{"formula": "Ti3AlB4", "sg": "Pmmm", "xc": "r2SCAN", "ρ_calc [g/cm3]": 4.33, "energy relative to competing phases [meV per atom]": 38, "cohesive energy Ec [eV/atom]": 6.21, "total density of states (TDOS) at EF [per eV per atom]": 0.35}
{"formula": "RbCO2F", "sg": "P21/m, No. 11", "xc": "r2SCAN", "net magnetic moment μ [Bohr magnetons per atom]": 0.0}